With ωB97M-V//ωB97X-D3(BJ), we obtain for the gas-phase dissociation GaMe2(O2CH)⁺ → GaMe2⁺ + O2CH (remark: not checked against measurements) a dissociation energy at 0 K of 1.76 eV.
With ωB97M-V//ωB97X-D3(BJ), we obtain for the gas-phase dissociation PH2(OSiMe3)⁻ → PH2⁻ + OSiMe3 (remark: not checked against measurements; the ion is at best metastable) a dissociation energy at 0 K of 2.19 eV.